{"formula": "niobium oxide trifluoride (NbOF3)", "sg": "Fmmm, #69", "xc": "r2SCAN with spin-orbit coupling", "valence-band-edge spin splitting calculated with r²SCAN [meV]": 0.000, "Rashba parameter at the VBM (r2SCAN) [eV Å]": 0.00, "r2SCAN spin splitting at the conduction band minimum [meV]": 0.000, "Rashba parameter at the conduction band minimum (r2SCAN) [eV Å]": 0.00, "r2SCAN VBM valley splitting [meV]": 0.000}
{"formula": "Lu2CI2", "sg": "P-3m1, #164", "xc": "r2SCAN with spin-orbit coupling", "valence-band-edge spin splitting calculated with r²SCAN [meV]": 0.000, "Rashba parameter at the VBM (r2SCAN) [eV Å]": 0.00, "r2SCAN spin splitting at the conduction band minimum [meV]": 0.000, "Rashba parameter at the conduction band minimum (r2SCAN) [eV Å]": 0.00, "r2SCAN VBM valley splitting [meV]": 0.000}
{"formula": "delafossite AuAlO2", "sg": "R-3m, #166", "xc": "r2SCAN with spin-orbit coupling", "valence-band-edge spin splitting calculated with r²SCAN [meV]": 0.000, "Rashba parameter at the VBM (r2SCAN) [eV Å]": 0.00, "r2SCAN spin splitting at the conduction band minimum [meV]": 0.000, "Rashba parameter at the conduction band minimum (r2SCAN) [eV Å]": 0.00, "r2SCAN VBM valley splitting [meV]": 0.000}
{"formula": "Cs2ZnSiTe4", "sg": "C2, #5", "xc": "r2SCAN with spin-orbit coupling", "valence-band-edge spin splitting calculated with r²SCAN [meV]": 47, "Rashba parameter at the VBM (r2SCAN) [eV Å]": 0.32, "proportion of spin along one axis at the top of the valence band (r2SCAN meta-GGA) [%]": 58, "r2SCAN overall share of valence-band-edge spins along a single axis [%]": 54, "r2SCAN spin splitting at the conduction band minimum [meV]": 27}
{"formula": "Mg2PoI2", "sg": "R-3m, #166", "xc": "r2SCAN with spin-orbit coupling", "valence-band-edge spin splitting calculated with r²SCAN [meV]": 0.000, "Rashba parameter at the VBM (r2SCAN) [eV Å]": 0.00, "r2SCAN spin splitting at the conduction band minimum [meV]": 0.000, "Rashba parameter at the conduction band minimum (r2SCAN) [eV Å]": 0.00, "r2SCAN VBM valley splitting [meV]": 0.000}
{"formula": "Cs2NaSbCl6 double perovskite", "sg": "Fm-3m, #225", "xc": "r2SCAN with spin-orbit coupling", "valence-band-edge spin splitting calculated with r²SCAN [meV]": 0.000, "Rashba parameter at the VBM (r2SCAN) [eV Å]": 0.00, "r2SCAN spin splitting at the conduction band minimum [meV]": 0.000, "Rashba parameter at the conduction band minimum (r2SCAN) [eV Å]": 0.00, "r2SCAN VBM valley splitting [meV]": 0.000}
{"formula": "K3RhH4F10", "sg": "P-1, #2", "xc": "r2SCAN with spin-orbit coupling", "valence-band-edge spin splitting calculated with r²SCAN [meV]": 0.000, "Rashba parameter at the VBM (r2SCAN) [eV Å]": 0.00, "r2SCAN spin splitting at the conduction band minimum [meV]": 0.000, "Rashba parameter at the conduction band minimum (r2SCAN) [eV Å]": 0.00, "r2SCAN VBM valley splitting [meV]": 0.000}